Calculations on LiTi2(PO4)3 (R-3c) with r²SCAN yield an elastic constant (C11) of 240 GPa, an elastic constant (C12) of 94.0 GPa, an elastic constant (C13) of 48.5 GPa, an elastic constant (C33) of 125 GPa, an elastic constant (C44) of 53.5 GPa and an elastic constant (C14) of -8.1 GPa.
With r2SCAN+rVV10, we obtain for C₁₃H₁₅BrO₃ (#4) an elastic constant (C11) of 19.9 GPa, an elastic constant (C12) of 9.2 GPa, an elastic constant (C13) of 9.9 GPa, an elastic constant (C22) of 15.4 GPa, an elastic constant (C23) of 10.0 GPa and an elastic constant (C33) of 19.6 GPa.
With r2SCAN+rVV10, we obtain for TiAsTe4 (C2/m) an elastic constant (C11) of 50.8 GPa, an elastic constant (C12) of 22.5 GPa, an elastic constant (C13) of 31.7 GPa, an elastic constant (C22) of 72.8 GPa, an elastic constant (C23) of 25.2 GPa and an elastic constant (C33) of 65.8 GPa.
With r²SCAN, we obtain for La4Rh3Si (Pmm2) an elastic constant (C44) of 31.4 GPa, an elastic constant (C55) of 7.5 GPa and an elastic constant (C66) of 14.4 GPa.
With r²SCAN, we obtain for MgAl₄O₇ (#15) an elastic constant (C11) of 220 GPa, an elastic constant (C12) of 84.1 GPa, an elastic constant (C13) of 90.5 GPa, an elastic constant (C22) of 235 GPa, an elastic constant (C23) of 118 GPa and an elastic constant (C33) of 230 GPa.
With r²SCAN, we obtain for BaIn₂F₈ (#12) an elastic constant (C44) of 41.7 GPa, an elastic constant (C55) of 52.9 GPa, an elastic constant (C66) of 13.4 GPa, an elastic constant (C15) of -2.4 GPa, an elastic constant (C25) of -19.9 GPa and an elastic constant (C35) of -15.1 GPa.
Calculations on CuZnW₂O₈ (#1) with r²SCAN yield an elastic constant (C45) of 3.0 GPa, an elastic constant (C46) of 1.1 GPa and an elastic constant (C56) of 3.1 GPa.
Calculations on LiGaI₃ (#11) with r2SCAN+rVV10 yield an elastic constant (C11) of 30.6 GPa, an elastic constant (C12) of 8.9 GPa, an elastic constant (C13) of 7.7 GPa, an elastic constant (C22) of 27.0 GPa, an elastic constant (C23) of 9.4 GPa and an elastic constant (C33) of 28.6 GPa.
Calculations on LiGeSe₂ (#2) with r²SCAN yield an elastic constant (C11) of 33.6 GPa, an elastic constant (C12) of 10.1 GPa, an elastic constant (C13) of 9.9 GPa, an elastic constant (C22) of 39.9 GPa, an elastic constant (C23) of 22.0 GPa and an elastic constant (C33) of 54.1 GPa.
With r²SCAN, we obtain for beta-Mn-type Mo₃Al₂C an elastic constant (C11) of 317 GPa, an elastic constant (C12) of 190 GPa and an elastic constant (C44) of 115 GPa.
With r²SCAN, we obtain for ErAsSe (#62) an elastic constant (C44) of 90.9 GPa, an elastic constant (C55) of 43.6 GPa and an elastic constant (C66) of 43.7 GPa.
With r²SCAN, we obtain for Rh₄SbAs₃ (#6) an elastic constant (C44) of 71.7 GPa, an elastic constant (C55) of 70.5 GPa, an elastic constant (C66) of 76.1 GPa, an elastic constant (C15) of 6.6 GPa, an elastic constant (C25) of 1.2 GPa and an elastic constant (C35) of -9.8 GPa.
With r2SCAN+rVV10, we obtain for FeTi₄Te₈ (#12) an elastic constant (C46) of -8.5 GPa.
With r2SCAN+rVV10, we obtain for PbSnTe2 (P4/mmm) an elastic constant (C11) of 83.3 GPa, an elastic constant (C12) of 49.8 GPa, an elastic constant (C13) of 3.5 GPa, an elastic constant (C33) of 130 GPa, an elastic constant (C44) of 16.6 GPa and an elastic constant (C66) of 63.1 GPa.
Calculations on IST (#164) with r2SCAN+rVV10 yield an elastic constant (C11) of 88.1 GPa, an elastic constant (C12) of 34.5 GPa, an elastic constant (C13) of 39.9 GPa, an elastic constant (C33) of 82.2 GPa, an elastic constant (C44) of 32.0 GPa and an elastic constant (C14) of 7.0 GPa.
Calculations on C₉H₁₂O₈Zn (#2) with r2SCAN+rVV10 yield an elastic constant (C45) of -4.7 GPa, an elastic constant (C46) of -3.6 GPa and an elastic constant (C56) of 1.5 GPa.
Calculations on HfTi₄Nb₂ (#166) with r²SCAN yield an elastic constant (C11) of 149 GPa, an elastic constant (C12) of 113 GPa, an elastic constant (C13) of 83.3 GPa, an elastic constant (C33) of 178 GPa, an elastic constant (C44) of 25.1 GPa and an elastic constant (C14) of -3.5 GPa.
Calculations on BiPdSnO6 (P-31c) with r²SCAN yield an elastic constant (C11) of 272 GPa, an elastic constant (C12) of 122 GPa, an elastic constant (C13) of 110 GPa, an elastic constant (C33) of 162 GPa, an elastic constant (C44) of 87.6 GPa and an elastic constant (C15) of 8.0 GPa.
Calculations on Sc₂Ti₃TaN₆ (#12) with r²SCAN yield an elastic constant (C46) of 25.9 GPa.
Calculations on SrZnOSe (#62) with r²SCAN yield an elastic constant (C11) of 146 GPa, an elastic constant (C12) of 23.3 GPa, an elastic constant (C13) of 34.0 GPa, an elastic constant (C22) of 111 GPa, an elastic constant (C23) of 53.2 GPa and an elastic constant (C33) of 82.6 GPa.
Calculations on Ag₃In(AsO₄)₂ (#12) with r²SCAN yield an elastic constant (C46) of 9.8 GPa.
Calculations on TmAsSe (Pnma) with r²SCAN yield an elastic constant (C44) of 91.7 GPa, an elastic constant (C55) of 43.7 GPa and an elastic constant (C66) of 43.8 GPa.
With r²SCAN, we obtain for HfZrCSe (#164) an elastic constant (C11) of 295 GPa, an elastic constant (C12) of 84.6 GPa, an elastic constant (C13) of 98.2 GPa, an elastic constant (C33) of 318 GPa, an elastic constant (C44) of 131 GPa and an elastic constant (C14) of 2.0 GPa.
With r²SCAN, we obtain for MgGa2SnN4 (I-42m) an elastic constant (C11) of 221 GPa, an elastic constant (C12) of 132 GPa, an elastic constant (C13) of 132 GPa, an elastic constant (C33) of 235 GPa, an elastic constant (C44) of 123 GPa and an elastic constant (C66) of 127 GPa.